Relaxed structures from a DFT study of these cases:
- C on O's site with added H near the interface of amorphous HfO2 on amorphous InGaZnO4
- C on O's site near the interface of amorphous HfO2 on amorphous InGaZnO4

They can include metastable forms and reference structures, such as a clean host or a free molecule. Learned potentials proposed many of the starting structures, and made any amorphous part.

A periodic cell (CGa20Hf40In20O159Zn20, charge +5, net moment 1 μB), relaxed in r2SCAN:
260
Lattice="11 0 0 0 11 0 0 0 26.3517" pbc="T T T"
O 7.701 1.094 0.03
O 5.908 8.416 0.071
In 1.833 9.371 0.078
O 5.018 0.118 0.45
Ga 0.832 4.497 0.637
O 3.347 7.986 0.711
In 9.35 2.268 0.753
O 10.294 5.927 0.905
Zn 5.169 2.045 0.988
O 0.115 8.414 1.145
O 4.256 5.001 1.649
Zn 6.872 7.598 1.625
In 4.646 9.5 1.636
O 7.276 9.906 1.617
O 7.177 5.553 1.692
In 9.389 9.64 1.837
In 1.949 1.119 1.947
O 1.638 5.598 1.868
O 1 2.992 1.97
Zn 7.267 0.75 2.092
O 2.401 10.089 2.098
O 6.685 2.607 2.169
Ga 8.95 5.65 2.28
Ga 0.422 6.941 2.332
O 3.763 2.038 2.388
O 8.689 7.635 2.376
O 9.305 0.778 2.484
O 9.371 3.758 2.456
Zn 2.931 3.873 2.495
In 3.411 6.749 2.46
Zn 5.822 4.447 2.588
O 5.308 7.844 2.826
O 1.708 7.758 3.356
Zn 7.917 3.096 3.519
O 10.358 5.995 3.627
Ga 1.355 9.543 3.673
O 5.91 0.523 3.83
In 0.237 3.966 3.757
O 10.36 9.422 3.797
C 5.158 10.556 3.775
O 1.19 0.504 3.964
Zn 4.426 2.121 4.22
O 5.22 3.844 4.346
O 2.244 4.016 4.344
In 10.055 0.523 4.515
O 7.622 6.171 4.53
In 9.139 7.693 4.575
O 4.464 9.977 4.611
O 3.738 6.716 4.657
In 5.839 7.455 4.855
O 10.549 2.578 5.15
O 7.82 3.437 5.321
O 7.404 8.804 5.297
O 8.13 0.572 5.503
In 3.81 4.814 5.512
O 1.952 9.355 5.472
O 3.846 1.288 5.891
Ga 2.899 7.822 5.892
Ga 7.292 5.069 5.979
In 1.79 0.562 6.073
O 5.658 5.822 6.348
O 10.828 10.709 6.403
Ga 7.697 2.048 6.469
O 9.943 7.507 6.507
Ga 7.563 10.12 6.516
O 4.591 8.418 6.58
Ga 4.454 10.331 6.652
Zn 0.427 8.728 6.838
Ga 10.648 3.056 6.925
O 1.871 7.186 7.236
Zn 4.3 2.533 7.359
O 0.135 4.735 7.402
O 6.037 10.735 7.43
O 3.379 4.268 7.45
O 8.35 4.979 7.524
O 0.915 1.849 7.617
O 6.309 2.516 7.6
Ga 9.85 6.065 7.614
O 9.137 2.229 7.711
O 2.977 10.658 7.668
Zn 5.327 7.069 7.839
Zn 1.873 5.422 8.038
O 8.577 10.079 8.048
In 10.254 0.334 8.341
O 7.052 7.091 8.714
O 0.615 9.402 8.78
Zn 5.879 0.97 9.031
In 7.755 3.494 9.002
Zn 1.891 2.091 9.19
Ga 2.409 9.863 9.214
O 3.885 2.536 9.331
O 4.469 6.221 9.332
O 10.218 6.676 9.374
In 7.936 8.732 9.414
Ga 4.18 4.373 9.708
O 3.711 8.744 9.869
O 2.292 5.303 10.056
Ga 0.013 8.257 10.118
O 7.222 1.772 10.166
O 6.117 4.341 10.189
O 2.132 0.302 10.275
O 10.076 0.813 10.324
Ga 3.14 7.029 10.531
O 9.016 3.91 10.622
In 6.311 6.485 10.63
O 5.012 0.348 10.651
Ga 9.646 5.631 10.823
O 9.453 8.969 10.799
O 6.503 8.747 10.945
O 1.435 2.597 10.965
O 1.495 7.856 11.116
Ga 4.873 9.602 11.104
In 8.327 0.511 11.359
In 3.507 1.604 11.378
Zn 0.621 0.529 11.503
Ga 1.715 4.282 11.583
O 8.209 6.438 11.618
Zn 6.778 3.226 11.745
O 3.732 3.89 11.692
O 0.022 5.09 11.919
O 4.523 6.703 11.896
In 9.83 3.143 12.469
O 0.394 9.917 12.613
O 7.958 2.078 12.838
In 8.747 8.408 12.754
O 4.305 9.398 12.806
Ga 4.452 5.134 12.856
Ga 1.141 8.288 13.026
O 8.131 10.443 13.083
O 10.944 1.562 13.153
O 6.185 4.476 13.153
O 2.952 1.011 13.279
O 10.502 7.396 13.393
O 1.522 3.927 13.483
O 2.051 6.662 13.512
Zn 5.565 8.206 13.537
Zn 7.765 5.721 13.659
O 7.255 7.562 13.844
O 9.426 4.557 13.961
Zn 10.53 10.755 14.041
Hf 0.302 5.601 14.122
Zn 3.326 10.268 14.212
Hf 1.646 2.113 14.365
Hf 7.629 0.914 14.694
O 4.192 5.394 14.658
O 1.9 8.835 14.791
O 5.845 2.234 15.08
Hf 2.994 7.04 15.322
O 4.714 8.088 15.298
Hf 5.659 4.198 15.378
O 9.247 10.954 15.428
O 0.912 0.32 15.545
O 7.32 5.197 15.621
O 8.659 2.379 15.716
O 3.08 2.627 15.759
O 0.353 2.869 15.781
O 6.347 10.8 15.762
O 1.674 5.497 15.891
O 10.233 5.991 15.855
O 3.76 10.583 16.071
Hf 9.117 4.325 16.184
Hf 4.63 1.282 16.475
Hf 10.275 1.293 16.658
Hf 5.702 9.109 16.744
Hf 1.157 9.621 16.732
O 7.37 8.047 16.966
O 2.276 7.776 17.144
O 10.682 8.198 17.145
Hf 1.807 3.412 17.326
O 5.369 4.338 17.325
Hf 0.525 6.354 17.445
O 10.803 4.262 17.633
O 10.446 10.574 17.826
O 4.939 7.393 17.89
O 5.841 1.493 18.04
O 8.23 4.677 17.965
Hf 6.645 6.162 18.127
Hf 8.927 8.751 18.131
O 3.43 2.325 18.224
O 2.242 10.207 18.248
O 0.999 1.833 18.26
O 9.301 1.987 18.302
O 2.032 5.143 18.563
O 5.054 9.895 18.567
O 7.895 10.406 18.589
Hf 3.456 8.469 18.958
Hf 5.158 3.247 19.102
O 8.013 7.205 19.218
Hf 9.706 3.821 19.309
O 10.505 6.093 19.318
Hf 2.453 0.844 19.525
Hf 9.553 0.433 19.611
Hf 6.229 0.247 19.727
O 5.782 5.317 19.733
O 1.586 7.769 19.702
O 9.89 8.852 20.003
O 6.759 2.573 20.157
O 4.461 1.274 20.329
Hf 1.29 5.744 20.364
O 0.424 0.169 20.533
O 8.567 4.84 20.609
O 2.873 9.942 20.558
O 9.623 2.202 20.743
O 4.041 3.86 20.707
O 0.361 3.995 20.683
O 4.192 7.619 20.659
O 8.001 0.218 20.922
Hf 9.176 6.785 20.897
Hf 0.72 9.126 21.013
O 2.152 1.978 21.247
O 5.879 9.961 21.433
Hf 4.559 5.714 21.489
Hf 7.345 3.656 21.714
Hf 0.286 2.226 21.834
O 0.083 7.029 21.773
O 7.78 7.885 21.89
O 2.464 5.948 21.99
Hf 4.064 9.287 22.115
Hf 3.983 2.309 22.185
O 6.331 5.318 22.39
Hf 7.798 9.87 22.398
O 2.003 8.691 22.61
O 9.932 9.616 22.597
O 3.883 0.212 22.841
O 5.997 2.439 22.825
O 8.825 5.774 22.922
O 4.023 4.278 23.102
O 8.528 2.999 23.204
O 4.939 7.573 23.192
Hf 1.439 6.964 23.427
O 0.5 0.869 23.481
O 0.247 3.442 23.488
Hf 7.148 6.86 23.54
O 8.38 0.226 23.996
O 7.143 8.855 24.127
O 3.071 2.196 24.176
Hf 9.608 4.458 24.256
Hf 10.264 10.512 24.37
O 5.96 0.303 24.522
Hf 7.137 2.03 24.51
O 10.948 6.125 24.607
Hf 3.973 0.416 24.848
O 2.863 6.32 24.798
O 0.469 8.738 24.89
O 3.536 9.426 24.855
Hf 1.074 2.161 25.02
Hf 3.941 4.291 25.007
O 5.514 5.793 25.191
Hf 4.408 7.566 25.2
O 8.286 6.532 25.317
O 5.364 2.889 25.602
O 8.134 3.642 25.576
Hf 10.029 7.435 25.85
Hf 7.08 10.106 25.789
O 2.198 3.776 25.942
O 10.637 0.924 25.955
O 10.649 3.527 25.953
O 9.104 9.383 25.967
O 2.213 0.599 26.138
Zn 7.012 5.079 26.181

A periodic cell (CGa20Hf40In20O159Zn20, charge +6), relaxed in r2SCAN:
260
Lattice="11 0 0 0 11 0 0 0 26.3517" pbc="T T T"
O 7.729 1.065 0.01
In 1.819 9.342 0.036
O 5.91 8.376 0.055
O 5.03 0.099 0.489
Ga 0.791 4.525 0.603
In 9.369 2.262 0.743
O 3.308 7.912 0.689
O 10.298 5.901 0.914
Zn 5.145 2.03 1.01
O 0.112 8.381 1.148
In 4.597 9.43 1.539
Zn 6.869 7.559 1.617
O 4.281 4.981 1.654
O 7.167 5.511 1.728
O 7.235 9.893 1.663
In 9.374 9.619 1.84
In 1.901 1.081 1.885
O 0.978 2.973 1.935
O 1.627 5.549 1.909
Zn 7.303 0.754 1.983
O 2.382 10.053 2.044
O 6.682 2.564 2.169
Zn 2.889 3.841 2.309
Ga 8.948 5.619 2.299
Ga 0.419 6.923 2.346
O 3.72 1.977 2.382
In 3.41 6.72 2.448
O 8.688 7.608 2.376
O 9.317 0.755 2.479
O 9.374 3.728 2.461
Zn 5.804 4.39 2.641
O 5.291 7.866 2.796
O 1.706 7.739 3.376
Zn 7.909 3.078 3.52
O 10.371 5.958 3.638
Ga 1.355 9.543 3.632
In 0.274 3.921 3.739
O 10.368 9.407 3.792
O 1.184 0.505 3.93
O 4.5 10.145 3.997
C 5.306 10.98 4.095
O 6.114 0.801 4.158
Zn 3.909 2.334 4.282
O 2.354 3.833 4.308
O 5.205 3.78 4.395
In 10.066 0.509 4.512
O 7.638 6.19 4.537
O 3.757 6.729 4.624
In 9.16 7.697 4.58
In 5.88 7.482 4.802
O 10.588 2.566 5.162
O 7.849 3.462 5.32
O 7.412 8.857 5.27
O 2.046 9.425 5.398
In 3.847 4.869 5.512
O 8.206 0.573 5.589
Ga 2.901 7.861 5.814
O 3.851 1.168 5.906
Ga 7.301 5.089 5.987
In 1.771 0.525 6.081
O 5.668 5.886 6.326
O 4.607 8.536 6.438
O 10.845 10.659 6.409
Ga 7.736 2.08 6.481
O 9.956 7.503 6.508
Ga 7.579 10.117 6.556
Ga 10.681 3.064 6.936
Zn 0.438 8.714 6.874
Ga 4.416 10.347 6.882
O 1.911 7.213 7.18
Zn 4.338 2.546 7.324
O 3.345 4.231 7.386
O 0.151 4.754 7.389
O 8.337 5.003 7.541
O 6.054 10.738 7.505
O 0.923 1.831 7.621
O 6.327 2.526 7.593
Ga 9.852 6.066 7.625
O 9.164 2.26 7.731
Zn 5.311 7.124 7.807
O 2.89 10.649 7.759
Zn 1.895 5.441 8.023
O 8.601 10.066 8.069
In 10.26 0.336 8.345
O 7.022 7.156 8.688
O 0.586 9.385 8.806
In 7.77 3.507 9.015
Zn 5.855 1.041 9.083
Zn 1.933 2.05 9.184
O 3.922 2.53 9.305
O 4.454 6.215 9.271
Ga 2.356 9.823 9.312
O 10.21 6.67 9.385
In 7.923 8.76 9.453
Ga 4.197 4.368 9.725
O 3.74 8.739 9.845
O 2.294 5.306 10.039
Ga 10.987 8.244 10.147
O 7.224 1.802 10.192
O 6.123 4.361 10.18
O 2.133 0.289 10.334
O 10.069 0.815 10.327
Ga 3.149 7.022 10.511
O 9.008 3.915 10.648
In 6.306 6.499 10.604
O 5.009 0.359 10.684
Ga 9.634 5.635 10.844
O 9.444 8.973 10.828
O 1.461 2.599 10.945
O 6.489 8.748 10.969
O 1.519 7.896 11.093
Ga 4.865 9.607 11.119
In 8.327 0.523 11.377
In 3.504 1.614 11.409
Zn 0.605 0.539 11.518
Ga 1.71 4.284 11.569
O 8.193 6.453 11.612
O 3.74 3.891 11.677
Zn 6.793 3.242 11.754
O 0.027 5.096 11.915
O 4.52 6.687 11.855
In 9.83 3.147 12.491
O 0.382 9.915 12.616
Ga 4.452 5.142 12.849
In 8.752 8.42 12.785
O 4.278 9.373 12.808
O 7.966 2.083 12.852
Ga 1.151 8.296 13.027
O 6.182 4.481 13.149
O 8.101 10.447 13.089
O 10.955 1.568 13.154
O 2.966 1.011 13.304
O 10.51 7.395 13.377
O 1.532 3.93 13.469
O 2.057 6.67 13.5
Zn 5.581 8.235 13.552
Zn 7.755 5.728 13.661
O 7.259 7.57 13.861
O 9.424 4.573 13.957
Hf 0.309 5.606 14.118
Zn 10.55 10.759 14.058
Zn 3.327 10.264 14.225
Hf 1.657 2.124 14.37
O 4.191 5.403 14.647
Hf 7.629 0.917 14.7
O 1.895 8.836 14.793
O 5.849 2.237 15.077
Hf 2.995 7.047 15.319
O 4.713 8.098 15.302
Hf 5.648 4.198 15.375
O 9.251 10.958 15.427
O 0.918 0.325 15.548
O 7.309 5.2 15.622
O 8.668 2.387 15.713
O 3.091 2.644 15.758
O 0.363 2.873 15.777
O 10.232 5.997 15.848
O 6.341 10.802 15.764
O 1.673 5.504 15.88
O 3.756 10.583 16.082
Hf 9.111 4.335 16.18
Hf 4.632 1.282 16.47
Hf 10.278 1.3 16.658
Hf 1.154 9.623 16.735
Hf 5.702 9.112 16.752
O 7.368 8.045 16.965
O 2.273 7.777 17.143
O 10.68 8.199 17.143
Hf 1.808 3.413 17.326
O 5.362 4.339 17.321
Hf 0.523 6.355 17.436
O 10.798 4.262 17.625
O 10.444 10.576 17.824
O 4.935 7.39 17.889
O 5.838 1.488 18.038
O 8.226 4.677 17.963
Hf 6.642 6.162 18.118
Hf 8.925 8.749 18.127
O 3.427 2.319 18.222
O 0.996 1.833 18.257
O 9.297 1.987 18.299
O 2.238 10.201 18.253
O 2.033 5.144 18.553
O 5.049 9.89 18.576
O 7.89 10.402 18.586
Hf 3.451 8.463 18.954
Hf 5.156 3.243 19.091
O 8.011 7.202 19.212
Hf 9.701 3.82 19.301
O 10.502 6.09 19.311
Hf 2.447 0.841 19.519
Hf 9.549 0.432 19.605
Hf 6.227 0.244 19.724
O 5.783 5.31 19.729
O 1.584 7.765 19.704
O 9.889 8.845 20.002
O 6.751 2.559 20.154
O 4.455 1.262 20.329
Hf 1.289 5.738 20.351
O 0.416 0.167 20.533
O 8.566 4.835 20.612
O 2.862 9.936 20.564
O 9.611 2.204 20.74
O 4.037 3.851 20.694
O 0.361 3.987 20.67
O 4.193 7.614 20.659
O 8.001 0.212 20.919
Hf 9.174 6.783 20.884
Hf 0.718 9.124 21.015
O 2.147 1.97 21.246
O 5.878 9.959 21.439
Hf 4.562 5.702 21.473
Hf 7.342 3.642 21.703
Hf 0.278 2.225 21.822
O 0.079 7.018 21.77
O 7.774 7.876 21.881
O 2.464 5.936 21.976
Hf 4.063 9.279 22.1
Hf 3.977 2.302 22.168
O 6.333 5.308 22.387
Hf 7.798 9.861 22.386
O 2.007 8.675 22.622
O 9.937 9.607 22.593
O 5.994 2.422 22.827
O 3.871 0.199 22.857
O 8.833 5.779 22.925
O 4.027 4.267 23.083
O 8.523 2.99 23.2
O 4.945 7.571 23.196
Hf 1.427 6.94 23.405
O 0.485 0.868 23.478
O 0.244 3.443 23.477
Hf 7.157 6.848 23.53
O 8.38 0.22 23.983
O 7.172 8.839 24.13
O 3.058 2.206 24.168
Hf 9.595 4.447 24.247
Hf 10.257 10.509 24.362
O 5.965 0.27 24.527
Hf 7.136 2.008 24.498
O 10.95 6.107 24.627
Hf 3.982 0.428 24.847
O 2.856 6.288 24.773
O 0.44 8.727 24.883
O 3.545 9.424 24.912
Hf 1.071 2.159 25.004
Hf 3.933 4.258 24.986
O 5.497 5.752 25.204
Hf 4.396 7.522 25.174
O 8.278 6.507 25.33
O 5.326 2.819 25.601
O 8.115 3.622 25.575
Hf 7.074 10.077 25.782
O 10.637 3.517 25.93
Hf 10.019 7.419 25.853
O 10.655 0.912 25.965
O 2.192 3.781 25.965
O 9.093 9.374 25.993
O 2.216 0.6 26.114
Zn 7.005 5.063 26.2

A periodic cell (CGa20Hf40In20O159Zn20, charge +4), relaxed in r2SCAN:
260
Lattice="11 0 0 0 11 0 0 0 26.3517" pbc="T T T"
O 7.686 1.098 0.014
O 5.927 8.409 0.096
In 1.773 9.386 0.138
O 5.024 0.074 0.348
Ga 0.824 4.486 0.632
O 3.374 8.108 0.662
In 9.324 2.233 0.765
O 10.281 5.9 0.902
Zn 5.21 1.974 0.954
O 0.071 8.39 1.154
O 4.234 4.997 1.543
Zn 6.869 7.551 1.609
O 7.277 9.93 1.615
O 7.19 5.516 1.679
In 4.715 9.539 1.707
O 1.65 5.624 1.819
In 9.369 9.636 1.838
In 1.936 1.138 1.962
O 0.998 3.002 1.971
O 2.243 10.12 2.095
O 6.687 2.583 2.161
Zn 7.225 0.708 2.287
O 3.769 2.037 2.338
Ga 8.95 5.641 2.288
Ga 0.428 6.932 2.336
In 3.421 6.761 2.41
O 8.673 7.623 2.376
O 9.284 0.772 2.51
O 9.369 3.749 2.472
Zn 2.961 3.874 2.498
Zn 5.789 4.434 2.514
O 5.324 7.705 2.808
O 1.728 7.772 3.316
Zn 7.893 3.126 3.518
O 10.368 5.997 3.625
Ga 1.324 9.545 3.687
C 5.055 10.496 3.671
In 0.224 3.957 3.758
O 10.343 9.419 3.804
O 5.846 0.474 3.881
O 1.178 0.53 4.007
Zn 4.522 2.053 4.177
O 5.162 3.851 4.259
O 2.219 4.047 4.319
In 10.057 0.53 4.532
O 7.646 6.146 4.527
In 9.133 7.686 4.576
O 4.416 9.972 4.638
O 3.707 6.702 4.657
In 5.819 7.436 4.838
O 10.502 2.604 5.163
O 7.734 3.409 5.325
O 7.401 8.768 5.311
O 8.138 0.557 5.511
In 3.8 4.793 5.492
O 1.907 9.328 5.482
O 3.823 1.35 5.884
Ga 2.907 7.824 5.898
Ga 7.3 5.066 5.981
In 1.804 0.566 6.08
O 5.659 5.799 6.336
O 10.829 10.716 6.417
Ga 7.674 2.022 6.476
O 9.944 7.503 6.51
Ga 7.555 10.103 6.508
O 4.601 8.396 6.584
Ga 4.484 10.342 6.557
Zn 0.428 8.726 6.837
Ga 10.632 3.059 6.937
O 1.877 7.198 7.256
Zn 4.286 2.532 7.361
O 0.135 4.731 7.425
O 6.039 10.73 7.42
O 3.39 4.287 7.455
O 8.362 4.966 7.52
O 0.903 1.854 7.623
O 6.299 2.502 7.623
Ga 9.854 6.065 7.618
O 3.018 10.645 7.631
O 9.12 2.222 7.717
Zn 5.333 7.057 7.824
Zn 1.879 5.431 8.027
O 8.574 10.07 8.048
In 10.249 0.331 8.342
O 7.058 7.072 8.717
O 0.627 9.409 8.784
Zn 5.885 0.946 9.021
In 7.748 3.488 9.003
Zn 1.877 2.11 9.191
Ga 2.432 9.879 9.18
O 3.867 2.547 9.336
O 4.473 6.23 9.335
O 10.214 6.686 9.377
In 7.942 8.717 9.408
Ga 4.174 4.381 9.692
O 3.703 8.752 9.886
O 2.295 5.306 10.057
Ga 0.023 8.266 10.117
O 7.214 1.767 10.179
O 6.112 4.34 10.188
O 2.134 0.31 10.254
O 10.075 0.812 10.329
Ga 3.138 7.033 10.53
O 5.009 0.347 10.646
O 9.022 3.91 10.617
In 6.308 6.483 10.632
Ga 9.649 5.632 10.82
O 9.455 8.97 10.8
O 6.506 8.747 10.941
O 1.423 2.6 10.972
O 1.49 7.845 11.128
Ga 4.876 9.602 11.109
In 8.327 0.507 11.365
In 3.505 1.606 11.369
Zn 0.627 0.529 11.497
Ga 1.719 4.285 11.585
O 8.21 6.433 11.619
Zn 6.77 3.215 11.744
O 3.726 3.892 11.697
O 0.025 5.094 11.919
O 4.521 6.707 11.9
In 9.837 3.143 12.464
O 0.403 9.924 12.617
O 7.964 2.079 12.844
In 8.748 8.407 12.754
O 4.322 9.411 12.818
Ga 4.45 5.138 12.857
Ga 1.143 8.292 13.031
O 6.18 4.47 13.147
O 8.134 10.442 13.091
O 10.951 1.565 13.156
O 2.954 1.014 13.275
O 10.503 7.402 13.398
O 1.525 3.933 13.487
O 2.052 6.67 13.523
Zn 7.764 5.713 13.645
Zn 5.572 8.213 13.554
O 7.259 7.557 13.842
O 9.435 4.558 13.958
Zn 10.541 10.762 14.049
Hf 0.306 5.606 14.126
Zn 3.33 10.276 14.222
Hf 1.653 2.119 14.368
Hf 7.637 0.919 14.704
O 4.197 5.406 14.66
O 1.904 8.844 14.798
O 5.852 2.242 15.09
Hf 2.994 7.051 15.334
O 4.716 8.095 15.312
Hf 5.656 4.205 15.386
O 9.258 10.963 15.435
O 0.92 0.325 15.555
O 7.323 5.193 15.6
O 8.667 2.385 15.725
O 3.089 2.639 15.759
O 0.362 2.874 15.782
O 6.353 10.807 15.772
O 1.678 5.503 15.898
O 10.238 6.001 15.855
O 3.769 10.59 16.084
Hf 9.117 4.337 16.182
Hf 4.635 1.295 16.488
Hf 10.284 1.304 16.672
Hf 5.691 9.124 16.764
Hf 1.158 9.629 16.751
O 7.366 8.071 16.977
O 2.272 7.787 17.153
O 10.679 8.208 17.155
Hf 1.811 3.424 17.33
O 5.373 4.35 17.332
Hf 0.527 6.364 17.455
O 10.805 4.272 17.628
O 10.443 10.586 17.841
O 4.936 7.417 17.91
O 5.837 1.502 18.049
O 8.232 4.701 17.955
Hf 8.925 8.767 18.144
O 3.429 2.341 18.228
Hf 6.638 6.18 18.152
O 1 1.845 18.262
O 9.304 2.002 18.31
O 2.236 10.22 18.268
O 2.03 5.152 18.568
O 5.05 9.915 18.588
O 7.892 10.423 18.609
Hf 3.455 8.489 18.999
Hf 5.15 3.265 19.122
O 8.015 7.222 19.227
Hf 9.713 3.843 19.308
O 10.511 6.099 19.32
Hf 2.456 0.858 19.55
Hf 9.537 0.451 19.627
O 5.774 5.345 19.741
O 1.58 7.779 19.713
Hf 6.217 0.26 19.755
O 9.889 8.858 20.01
O 6.762 2.575 20.147
O 4.46 1.306 20.325
Hf 1.301 5.756 20.38
O 0.404 0.192 20.552
O 8.559 4.856 20.589
O 2.864 9.961 20.592
O 4.041 3.889 20.725
O 0.356 4.01 20.689
O 4.177 7.641 20.684
O 9.6 2.232 20.753
O 7.995 0.222 20.948
Hf 9.185 6.787 20.909
Hf 0.708 9.139 21.031
O 2.145 2.007 21.251
Hf 4.58 5.753 21.537
O 5.867 9.962 21.459
Hf 7.39 3.627 21.713
Hf 0.278 2.234 21.842
O 0.088 7.022 21.78
O 7.796 7.884 21.904
O 2.467 5.95 22.012
Hf 3.987 2.352 22.199
Hf 4.046 9.302 22.198
O 6.373 5.28 22.377
Hf 7.77 9.866 22.423
O 1.979 8.691 22.615
O 9.944 9.595 22.609
O 3.883 0.279 22.783
O 6.011 2.46 22.81
O 8.848 5.75 22.916
O 4.041 4.306 23.14
O 4.975 7.451 23.135
O 8.563 2.971 23.213
O 0.487 0.87 23.482
O 0.272 3.44 23.498
Hf 7.148 6.831 23.535
Hf 1.45 6.962 23.453
O 8.4 0.205 24
O 7.079 8.838 24.131
O 3.089 2.205 24.188
Hf 9.624 4.447 24.266
Hf 10.267 10.498 24.379
O 5.992 0.319 24.45
Hf 7.146 2.035 24.508
O 10.963 6.113 24.621
O 3.731 9.392 24.553
Hf 4 0.4 24.801
O 2.885 6.356 24.826
O 0.491 8.726 24.91
Hf 1.091 2.139 25.024
Hf 3.956 4.303 25.049
O 5.55 5.803 25.176
Hf 4.46 7.588 25.183
O 8.295 6.519 25.305
O 5.395 2.908 25.599
O 8.151 3.642 25.573
Hf 7.059 10.127 25.792
O 2.189 3.771 25.934
Hf 10.022 7.421 25.857
O 10.669 0.888 25.991
O 10.649 3.484 25.961
O 9.093 9.364 25.956
O 2.244 0.522 26.072
Zn 7.021 5.061 26.17
